Calculated properties

- MnTiCa2O6 (space group Fm-3m): SevenNet-l3i5 (machine-learned potential) (remark: not the ground state) speed of sound (longitudinal, polycrystalline) 8.399 km/s, transverse elastic wave velocity in the polycrystal 4.681 km/s, θ_D^el 692.1 K
- V4GaTe8 (space group F-43m): SevenNet-0 (machine-learned potential) speed of sound (longitudinal, polycrystalline) 2.177 km/s, transverse elastic wave velocity in the polycrystal 1.358 km/s, θ_D^el 147.6 K
- TiN (space group Fm-3m), on the lattice of HfN: PET-OMat-S (machine-learned potential) speed of sound (longitudinal, polycrystalline) 7.322 km/s, transverse elastic wave velocity in the polycrystal 4.369 km/s, θ_D^el 635.1 K; vs experiment: unstrained TiN (B1, Fm-3m): Debye temperature = 636 K (calorimetric, computed per mole of metal atoms, not per mole of all atoms, low-temperature specific heat); unstrained TiN (Fm-3m): longitudinal speed of sound = 9.4 km/s (Brillouin scattering), transverse speed of sound = 5.72 km/s (Brillouin scattering)
- Al5AgSe8 (space group F-43m): MACE-MPA-0+D3(BJ) (machine-learned potential) speed of sound (longitudinal, polycrystalline) 4.654 km/s, transverse elastic wave velocity in the polycrystal 2.098 km/s, θ_D^el 253.8 K
- CuSc (space group Pm-3m), in the ScAg lattice: SevenNet-0 (machine-learned potential) speed of sound (longitudinal, polycrystalline) 3.829 km/s, transverse elastic wave velocity in the polycrystal 1.897 km/s, θ_D^el 231.8 K
- Co4CrTi (space group F-43m): MACE-MPA-0 (machine-learned potential) speed of sound (longitudinal, polycrystalline) 6.116 km/s, transverse elastic wave velocity in the polycrystal 3.168 km/s, θ_D^el 458.0 K
- CoAlO3 (space group Pm-3m): SevenNet-l3i5 (machine-learned potential) speed of sound (longitudinal, polycrystalline) 7.709 km/s, transverse elastic wave velocity in the polycrystal 3.200 km/s, θ_D^el 508.5 K
- fcc chromium dihydride: MACE-MPA-0 (machine-learned potential) (remark: not the ground state) speed of sound (longitudinal, polycrystalline) 6.213 km/s, transverse elastic wave velocity in the polycrystal 3.725 km/s, θ_D^el 684.1 K
- ScLa3C (space group Pm-3m): PET-MAD-S 1.6 (machine-learned potential) speed of sound (longitudinal, polycrystalline) 3.462 km/s, transverse elastic wave velocity in the polycrystal 1.913 km/s, θ_D^el 205.7 K
- skutterudite Co4NaSb12: PET-OMat-S (machine-learned potential) speed of sound (longitudinal, polycrystalline) 4.430 km/s, transverse elastic wave velocity in the polycrystal 2.572 km/s, θ_D^el 300.1 K
- rock-salt lanthanum nitride (space group Fm-3m): MACE-MPA-0 (machine-learned potential) speed of sound (longitudinal, polycrystalline) 5.500 km/s, transverse elastic wave velocity in the polycrystal 3.007 km/s, θ_D^el 376.7 K; vs experiment: Debye temperature = 300 K (B1, calorimetric, computed per mole of metal atoms, not per mole of all atoms, low-temperature specific heat)
- AlCNi3 (space group Pm-3m): MACE-MPA-0 (machine-learned potential) speed of sound (longitudinal, polycrystalline) 6.412 km/s, transverse elastic wave velocity in the polycrystal 3.171 km/s, θ_D^el 481.1 K
- LiNiF3 (space group Pm-3m): DFT (PBEsol) (remark: doubtful) speed of sound (longitudinal, polycrystalline) 6.099 km/s, transverse elastic wave velocity in the polycrystal 2.694 km/s, θ_D^el 401.5 K
- SnS2 (space group Fd-3m): PET-OMAD-S+D3(BJ) (machine-learned potential) speed of sound (longitudinal, polycrystalline) 4.303 km/s, transverse elastic wave velocity in the polycrystal 2.549 km/s, θ_D^el 301.3 K
- cubic CsSnBr3 (space group Pm-3m): PET-MAD-S 1.6+D3(BJ) (machine-learned potential) speed of sound (longitudinal, polycrystalline) 2.930 km/s, transverse elastic wave velocity in the polycrystal 1.535 km/s, θ_D^el 151.0 K
- ZnHf (space group Pm-3m): DFT (PBEsol) speed of sound (longitudinal, polycrystalline) 4.105 km/s, transverse elastic wave velocity in the polycrystal 2.107 km/s, θ_D^el 271.9 K
- CsCl-type LuHg (space group Pm-3m): PET-MAD-S 1.6 (machine-learned potential) speed of sound (longitudinal, polycrystalline) 2.975 km/s, transverse elastic wave velocity in the polycrystal 1.519 km/s, θ_D^el 176.4 K
- B3PAsSb (space group Cm): DFT (PBEsol) speed of sound (longitudinal, polycrystalline) 7.601 km/s, transverse elastic wave velocity in the polycrystal 4.844 km/s, θ_D^el 656.2 K
- SnCoRu2 (space group Fm-3m): r2SCAN meta-GGA (remark: doubtful) speed of sound (longitudinal, polycrystalline) 5.400 km/s, transverse elastic wave velocity in the polycrystal 2.666 km/s, θ_D^el 363.0 K
- Cs2TeI6 (space group Fm-3m): MACE-MPA-0+D3(BJ) (machine-learned potential) speed of sound (longitudinal, polycrystalline) 2.111 km/s, transverse elastic wave velocity in the polycrystal 1.132 km/s, θ_D^el 105.6 K
- L12 PbPt3 (space group Pm-3m): PET-OMAD-S (machine-learned potential) speed of sound (longitudinal, polycrystalline) 3.567 km/s, transverse elastic wave velocity in the polycrystal 1.549 km/s, θ_D^el 203.2 K
- zinc-blende boron phosphide (space group F-43m): DFT-LDA speed of sound (longitudinal, polycrystalline) 11.45 km/s, transverse elastic wave velocity in the polycrystal 7.426 km/s, θ_D^el 1080 K; vs experiment: Debye temperature = 985 K
- AuCu3-type Pd3Mg: CHGNet 0.3.0 (machine-learned potential) speed of sound (longitudinal, polycrystalline) 4.152 km/s, transverse elastic wave velocity in the polycrystal 1.614 km/s, θ_D^el 217.6 K
- CdHg3Te4 (space group P-43m): SevenNet-l3i5 (machine-learned potential) speed of sound (longitudinal, polycrystalline) 2.686 km/s, transverse elastic wave velocity in the polycrystal 1.322 km/s, θ_D^el 132.8 K